With PBEsol+DMFT, we obtain for Si_Ga in gallium vanadate (GaVO₄) (space group #30) (doped with 25% silicon) a largest local d moment surviving at long times in the paramagnet of 0.963 Bohr magnetons and a largest instantaneous d-shell magnetic moment of 1.603 Bohr magnetons.

With SG4, we obtain for Hg_Al (site 2 of 2) in Ga₂AlN₃ (space group #6) (1 out of 8) (remark: doubtful: it includes the strain energy of another functional's geometry) an energy of substitution of 6.64 eV.